{"compound": "zircon-type HfSiO4", "system": "Sb atom occupying a Hf lattice site, charge -1, atom: O with 1 Si at 1.61 Å, 1 Hf at 2.16 Å and 1 Sb at 2.24 Å, 2.2 Å from the defect", "method": "PBEsol ΔSCF on r²SCAN geometries", "remark": "such values missed their lab check", "O 1s core-level shift relative to the perfect crystal [eV]": -0.72}
{"compound": "amorphous In-Ga-Zn oxide (In:Ga:Zn = 1:3:2)", "system": "O atom (of those within 4 Å) whose 1s level changes most at an O vacancy (charge 0)", "method": "r²SCAN ΔSCF", "remark": "not checked against measurements; a learned potential made the glass", "ΔEB(O 1s) relative to the O average in the defect-free film (mean of 18 sites) [eV]": 0.22, "ΔBE(O 1s) relative to the O mean in the defect-free film (min of 18 sites) [eV]": -0.57, "XPS binding-energy shift of O 1s from the oxygen average in the defect-free film (highest value among 18 sites) [eV]": 0.90, "O 1s binding energy shift scatter (1σ, 18 sites) [eV]": 0.45, "site-averaged oxygen 1s core-electron binding energy shift (ΔCEBE) for the 4 sites bonded to 2 gallium and 1 zinc atoms, relative to the oxygen mean in the defect-free film [eV]": 0.23, "site-averaged oxygen 1s core-electron binding energy shift (ΔCEBE) for the 3 sites bonded to 1 gallium and 3 zinc atoms, relative to the oxygen mean in the defect-free film [eV]": -0.27}
{"compound": "HfO2/SiO2 on Si(001) (model 2)", "system": "O atom (bonded to 2 Si at 1.61 to 1.63 Å with an angle of 137°; 3.0 Å into the amorphous SiO2 from the SiO2/HfO2 interface nearest the channel's lower face) in a stack", "method": "HSE06 ΔSCF", "remark": "atoms' shifts narrowly missed their lab check; one small model of the interface", "O 1s binding energy shift with respect to the average peak position within the amorphous SiO2 on the upper surface of the channel [eV]": -0.52}
{"compound": "a-InGaZnO4 model prepared by cooling at 270 K/ps", "system": "O atom (neighbours Ga at 1.86 Å (which has 4 O), Zn at 2.05 Å (4 O), In at 2.18 Å (6 O), In at 2.36 Å (6 O); 2.58 Å from the defect) at an O vacancy (charge 0; the missing O was bonded to 1 In, 2 Ga and 1 Zn; nearest metals In at 1.2 Å, Ga at 1.7 Å, Ga at 2.3 Å, Zn at 2.6 Å and In at 3.6 Å)", "method": "LAK ΔSCF on r²SCAN geometries", "remark": "not checked against measurements; a learned potential made the glass", "O 1s core-level binding energy shift relative to the O average in the defect-free film [eV]": 0.48}
{"compound": "SiO2 on Si(001) (model 3)", "system": "O atom (bonded to 2 Si at 1.60 Å with an angle of 162°; 3.2 Å from the defect's centre; 2.2 Å into the amorphous SiO2 from the interface) at a Si dangling bond (backed by three Si) with added F (charge 0; 0.1 Å into the Si from the interface) in a stack", "method": "r²SCAN ΔSCF on HSE06 geometries", "remark": "atoms' shifts narrowly missed their lab check; one small model of the interface", "change in the same atom's O 1s binding energy on introducing the defect [eV]": -0.09}
{"compound": "α-cristobalite SiO2(101) with 4.9 single silanols per nm²", "system": "O atom (in Cl3HHfInO2; bonded to Hf and In) of the adsorbed product of the step In-O-H* + HfCl4 → In-O-HfCl3* + HCl (earlier: InMe3 binds at O-H and loses Me as CH4, then H2O replaces the grafted group's Me with OH, releasing CH4 (twice)), coverage 0.61 per nm²", "method": "PBEsol ΔSCF on r²SCAN+rVV10 geometries", "remark": "not checked against measurements; the product may have lower forms", "ΔBE(O 1s) vs. gas-phase H2O (reference O bonded to 2 H) [eV]": -3.31}
{"compound": "(0001) surface of β-Si3N4 with NH2 and NH coverages of 6.0 and 6.0 nm⁻²", "system": "O atom (in a molecule with no bond to the surface; bonded to C; accepting an H bond from N) of intact adsorbed acetic acid, surface coverage 0.67 nm⁻²", "method": "PBEsol ΔSCF on r²SCAN+rVV10 geometries", "remark": "not checked against measurements", "O 1s binding energy shift relative to O bonded to C in gas-phase AcOH [eV]": -2.38}
{"compound": "SiO2/Si0.75Ge0.25(001) strained to Si", "system": "O atom (bonded to 1 H at 0.97 Å and 2 Si at 1.73 to 1.89 Å; bonded to the added H; 0.9 Å into the amorphous SiO2 from the interface) at interstitial H (charge +1; 1.4 Å into the amorphous SiO2 from the interface) in a stack", "method": "r²SCAN ΔSCF on HSE06 geometries", "remark": "atoms' shifts narrowly missed their lab check; one small model of the interface; the alloy is an ordered stand-in; a final state kept from drawing electrons into an empty level", "change in the same atom's O 1s binding energy on introducing the defect [eV]": 3.48}
{"compound": "NH2/H-terminated Si(100)-(2×1) (one of each per dimer, all NH2 on the same side of the dimer row)", "system": "O atom (in H2O, which has no bond to the surface; bonded to 2 H; accepting an H bond from N, donating an H bond to N) of reacted H2O2 (split into H2O (with no bond to the surface) and O (on Si)), surface coverage 0.85 nm⁻²", "method": "HSE06 ΔSCF on r²SCAN+rVV10 geometries", "remark": "not checked against measurements; other products may be lower", "O 1s BE shift (ref. O bound to H and O in H2O2 gas) [eV]": -4.39}
{"compound": "monoclinic HfO2(010) between TiN(001) electrodes with 3.7 more O per nm²", "system": "O atom (bonded to 1 Ti at 1.97 Å and 3 Hf at 2.10 to 2.82 Å; 3.1 Å from the defect's centre; 2.1 Å into the monoclinic HfO2(010) from the electrode's outer plane) at an N vacancy (in the electrode's outer plane) in a stack", "method": "LAK ΔSCF on r²SCAN geometries", "remark": "atoms' shifts narrowly missed their lab check; one small model of the interface", "change in the same atom's O 1s binding energy on introducing the defect [eV]": 0.17}
{"compound": "rutile SnO2", "space_group": "P42/mnm", "system": "Si on Sn's site, charge 0, atom: O with 1 Si at 1.88 Å and 2 Sn at 2.11 Å, 1.9 Å from the defect", "method": "r²SCAN ΔSCF", "remark": "such values missed their lab check", "O 1s core-level shift relative to the perfect crystal [eV]": -0.12, "initial-state O 1s binding-energy shift with respect to the pristine crystal [eV]": -0.13, "screening contribution to the O 1s binding-energy shift with respect to the pristine crystal [eV]": 0.01}
{"compound": "amorphous indium gallium oxide with an atomic In:Ga ratio of 3:1", "system": "O atom (neighbours Ga at 1.91 Å (which has 5 O), Ga at 1.93 Å (5 O), In at 2.13 Å (5 O); 3.03 Å from the defect) at an O vacancy (charge 0; the missing O was bonded to 1 In and 2 Ga; nearest metals Ga at 2.0 Å, In at 2.0 Å, Ga at 2.7 Å, Ga at 3.2 Å and In at 3.5 Å)", "method": "LAK ΔSCF on r²SCAN geometries", "remark": "not checked against measurements; a learned potential made the glass", "O 1s core-level binding energy shift relative to the O average in the defect-free film [eV]": 0.05}
{"compound": "amorphous indium zinc oxide with an atomic In:Zn ratio of 1:1", "system": "O atom (of a hydroxyl; neighbours Zn at 2.06 Å (which has 4 O), In at 2.30 Å (6 O), In at 2.37 Å (6 O); H at 0.970 Å; 0.97 Å from the defect) at interstitial H (charge -1; as a hydroxyl; nearest metals Zn at 2.7 Å, In at 2.7 Å, In at 2.8 Å, Zn at 2.8 Å and In at 3.0 Å)", "method": "LAK ΔSCF on r²SCAN geometries", "remark": "a learned potential made the glass; it may ionize in a larger cell; metals trap two of the electrons, and in HSE06 such forms are almost never as stable as charge +1; includes a lasting rearrangement of the glass; without the cell's charged background, about 0.2 eV higher per unit of positive charge", "O 1s core-level binding energy shift relative to the O average in the defect-free film [eV]": 1.66}
{"compound": "bare (100) face of TiN", "system": "O atom (bonded to 2 O) of intact adsorbed O3, surface coverage 0.86 nm⁻²", "method": "r²SCAN ΔSCF on r²SCAN+rVV10 geometries", "remark": "not checked against measurements; at best metastable, as a reacted form is lower", "core-level O 1s binding-energy shift (relative to O bonded to 2 O in gaseous O3, after adding the adsorbate-free surface's work function) [eV]": -11.70, "initial-state part of the O 1s shift (relative to O bonded to 2 O in gaseous O3, after adding the adsorbate-free surface's work function) [eV]": -6.60, "final-state (screening) part of the O 1s shift (relative to O bonded to 2 O in gaseous O3, after adding the adsorbate-free surface's work function) [eV]": -5.10}
{"compound": "hydroxylated α-Al2O3(0001), with 15.3 bridging OH per nm²", "system": "O atom (in AlHO; bonded to H and Al) of the adsorbed product of the step (O)2AlMe* + H2O → (O)2Al(OH)* + CH4 (earlier: AlMe3 monomer binds at O-H and loses Me as CH4, then the grafted group loses Me as CH4 to another O-H), coverage 0.73 per nm²", "method": "HSE06 ΔSCF on r²SCAN+rVV10 geometries", "remark": "not checked against measurements; the product may have lower forms", "ΔBE(O 1s) vs. gas-phase H2O (reference O bonded to 2 H) [eV]": -3.76}
{"compound": "Mo(110) with half a monolayer of O adsorbed at three-fold hollows in a (2×1) pattern", "system": "O atom (in C8H8O2Ru; bonded to C, and to 2 Mo of the surface) of reacted tricarbonyl(1,3-cyclohexadiene)ruthenium (split into C8H8O2Ru (on Mo and O) and CO (on Mo)), surface coverage 0.89 nm⁻²", "method": "PBEsol ΔSCF on r²SCAN+rVV10 geometries", "remark": "not checked against measurements; other products may be lower", "core-level O 1s binding-energy shift (relative to O bonded to C in gaseous Ru(chd)(CO)3, after adding the adsorbate-free surface's work function) [eV]": -2.20}
{"compound": "amorphous SiO2 on β-Ga2O3(010)", "system": "O atom (bonded to 3 Ga at 1.79 to 1.94 Å; 1.0 Å into the β-Ga2O3 from the interface) in a stack", "method": "HSE06 ΔSCF", "remark": "atoms' shifts narrowly missed their lab check; one small model of the interface", "O 1s XPS chemical shift from the mean line in the interior of the β-Ga2O3 layer [eV]": -0.63}
{"compound": "bare (111)-oriented copper surface", "system": "O atom (bonded to H, and to 3 Cu of the surface) of intact adsorbed OH, surface coverage 1.14 nm⁻²", "method": "RPBE ΔSCF on r²SCAN+rVV10 geometries", "remark": "not checked against measurements", "ΔBE(O 1s) vs. O bonded to 2 H in gas-phase H2O, after adding the work function Φ of the adsorbate-free surface [eV]": -4.12}
{"compound": "amorphous multicomponent oxide with In, Ga and Zn cations in a mole ratio of 3:1:2", "system": "O atom (neighbours Ga at 1.88 Å (which has 5 O), In at 2.15 Å (6 O), In at 2.18 Å (5 O); 3.52 Å from the defect) at interstitial H (charge -1; as H on metal; nearest metals Zn at 1.8 Å, In at 1.9 Å, Zn at 2.5 Å, In at 2.7 Å and Ga at 3.3 Å)", "method": "LAK ΔSCF on r²SCAN geometries", "remark": "not checked against measurements; a learned potential made the glass; usually not the lowest form at this charge; includes a lasting rearrangement of the glass; without the cell's charged background, about 0.2 eV higher per unit of positive charge", "O 1s core-level binding energy shift relative to the O average in the defect-free film [eV]": -0.23}
{"compound": "In2O3 in the amorphous phase", "system": "O atom (neighbours In at 2.06 Å (which has 6 O), In at 2.09 Å (5 O), In at 2.09 Å (5 O); 2.43 Å from the defect) at an O vacancy holding two H (charge 0; as two H on metals; the missing O was bonded to 4 In; nearest metals In at 1.8 Å, In at 2.4 Å, In at 2.5 Å, In at 3.1 Å and In at 3.7 Å)", "method": "LAK ΔSCF on r²SCAN geometries", "remark": "not checked against measurements; a learned potential made the glass", "O 1s core-level binding energy shift relative to the O average in the defect-free film [eV]": -0.17}
{"compound": "amorphous multicomponent oxide with In, Ga and Zn cations in a mole ratio of 2:1:1", "system": "O atom (of a hydroxyl; neighbours Ga at 1.98 Å (which has 5 O), In at 2.32 Å (5 O), In at 2.34 Å (5 O); H at 0.986 Å; 0.99 Å from the defect) at interstitial H (charge +1; as a hydroxyl; nearest metals Ga at 2.4 Å, In at 2.7 Å, In at 2.8 Å, Ga at 2.9 Å and Zn at 3.0 Å)", "method": "HSE06 ΔSCF on r²SCAN geometries", "remark": "a learned potential made the glass; without the cell's charged background, about 0.2 eV higher per unit of positive charge", "O 1s core-level binding energy shift relative to the O average in the defect-free film [eV]": 1.43}
{"compound": "monoclinic HfO2", "space_group": "P21/c", "system": "Zr on Hf's site next to a vacancy of O, charge +2, on the O site with 3 Hf at 2.04 to 2.14 Å, atom: O with 2 Hf at 2.03 to 2.15 Å and 1 Zr at 2.12 Å, 2.1 Å from the defect", "method": "HSE06 ΔSCF on r²SCAN geometries", "remark": "such values missed their lab check", "O 1s core-level shift relative to the same site in the perfect crystal [eV]": 0.69, "O 1s BE shift referenced to the mean over O sites in the pristine host [eV]": 0.43}
{"compound": "SiO2/4H-SiC stack with (0001) and (000-1) interfaces", "system": "O atom (bonded to 1 C at 1.45 Å and 1 Si at 1.68 Å with an angle of 120°; 4.1 Å from the defect's centre; 0.5 Å into the amorphous SiO2 from the interface at the C face (000-1) of 4H-SiC) at an O vacancy (charge -1; spin moment 1 μB; 1.7 Å into the amorphous SiO2 from the interface at the C face (000-1) of 4H-SiC) in a stack", "method": "HSE06 ΔSCF", "remark": "atoms' shifts narrowly missed their lab check; one small model of the interface; the mean of any spin-split line", "change in the same atom's O 1s binding energy on introducing the defect [eV]": -0.29}
{"compound": "slab of orthorhombic Hf0.5Zr0.5O2 between the (001) faces of two tungsten electrodes, with a further 6.0 O atoms per square nanometre", "system": "O atom (bonded to 2 W at 2.03 to 2.17 Å and 2 Zr at 2.13 to 2.20 Å; 2.4 Å from the defect's centre; 1.5 Å outside the electrode's outer plane that the polarization points towards) at interstitial H (0.4 Å outside the electrode's outer plane that the polarization points towards) in a stack", "method": "r²SCAN ΔSCF", "remark": "atoms' shifts narrowly missed their lab check; one small model of the interface; the stack has a lower, rebuilt form; the shift's zero is unsure by a few tenths of an eV", "core-level O 1s binding-energy shift (relative to the mean line 3 to 5.5 Å from the metal in the orthorhombic Hf0.5Zr0.5O2 without the defect) [eV]": 0.11}